Computed values

## Mn2GaSi in P21, No. 4
r2SCAN meta-GGA results
enthalpy of formation: -0.2 eV atom⁻¹

## HfTa2W4 in I4/mmm, No. 139
r2SCAN meta-GGA results
enthalpy of formation: 0.0 eV atom⁻¹

## Ac8Ru4O19 in P-4, No. 81
DFT (PBEsol) results
enthalpy of formation: -2.5 eV atom⁻¹

## NaV4O8 in I-4, No. 82
r2SCAN meta-GGA results
enthalpy of formation: -2.6 eV atom⁻¹

## Li2Mo4O4(OH)N3 in C2/m, No. 12
r2SCANh results
enthalpy of formation: -1.5 eV atom⁻¹

## Fe2MoO6 in C2, No. 5
r2SCAN+U results
enthalpy of formation: -1.6 eV atom⁻¹

## Ba2La4Al3Ti2WO18 in P-3, No. 147
HSE06 hybrid DFT results
enthalpy of formation: -3.2 eV atom⁻¹

## BaPb2 in P-3m1, No. 164
r2SCAN+rVV10 results
enthalpy of formation: -0.6 eV atom⁻¹

## CeMnCl3F3 in Cc, No. 9
r2SCAN+U results
enthalpy of formation: -2.7 eV atom⁻¹

## Tl2MgSnTe4 in P4/nbm, No. 125
r2SCAN+rVV10 results
enthalpy of formation: -0.5 eV atom⁻¹

## TiSbTe4 in P21/m, No. 11
r2SCAN+rVV10 results
enthalpy of formation: -0.4 eV atom⁻¹

## ordered AlW0.5Mo0.5O2Cl4 in C2/m, No. 12
r2SCAN+U+rVV10 results
enthalpy of formation: -1.8 eV atom⁻¹

## Li3BiO4 in P42/mnm
r2SCAN meta-GGA results
enthalpy of formation: -1.7 eV atom⁻¹

## Sn2VO5 in C2/c, No. 15
r2SCAN+U+rVV10 results
enthalpy of formation: -2.1 eV atom⁻¹

## Cs5Ca10Br2Cl2F21 in C2, No. 5
DFT (PBEsol) results
enthalpy of formation: -3.4 eV atom⁻¹

## AuVSe3 in P21/m, No. 11
r2SCAN+rVV10 results
enthalpy of formation: -0.5 eV atom⁻¹

## YTaF8 in P21, No. 4
r2SCAN+rVV10 results
enthalpy of formation: -3.9 eV atom⁻¹

## AgAu2BiO in Imma
r2SCAN+rVV10 results
enthalpy of formation: 0.1 eV atom⁻¹

## Bi2Mn2O7 in Fd-3m, No. 227
r2SCAN+U results
enthalpy of formation: -1.6 eV atom⁻¹

## ScIn3O6 in P6/mmm, No. 191
r2SCAN meta-GGA results
enthalpy of formation: -2.1 eV atom⁻¹

## CrVF7 in P-1, No. 2
r2SCAN+U+rVV10 results
enthalpy of formation: -3.0 eV atom⁻¹

## SrSc2IrO6 in P-3m1, No. 164
r2SCAN meta-GGA results
enthalpy of formation: -2.5 eV atom⁻¹

## GaNb3N6 in Ia-3
r2SCAN meta-GGA results
enthalpy of formation: -0.9 eV atom⁻¹

## BaPt2O5 in C2/c, No. 15
r2SCAN meta-GGA results
enthalpy of formation: -1.3 eV atom⁻¹

## Ba6Si in P21/m, No. 11
r2SCAN meta-GGA results
enthalpy of formation: -0.2 eV atom⁻¹

## FeGa3O6 in P-6m2, No. 187
r2SCAN+rVV10 results
enthalpy of formation: -1.9 eV atom⁻¹

## Mg2Ti2Se5 in P-3, No. 147
r2SCAN+rVV10 results
enthalpy of formation: -1.4 eV atom⁻¹

## VWB2 in I41md, No. 109
r2SCAN meta-GGA results
enthalpy of formation: -0.7 eV atom⁻¹

## SrPrInSnO6 in Pc, No. 7
r2SCAN meta-GGA results
enthalpy of formation: -2.6 eV atom⁻¹

## TiV4As3 in Pnma, No. 62
DFT (PBEsol) results
enthalpy of formation: -0.6 eV atom⁻¹

## MgSc2TaS6 in I-4m2, No. 119, spin polarization neglected
r2SCAN+rVV10 results
enthalpy of formation: -1.8 eV atom⁻¹

## NbVMn6 in Pm-3, No. 200, spin polarization neglected
r2SCAN meta-GGA results
enthalpy of formation: 0.4 eV atom⁻¹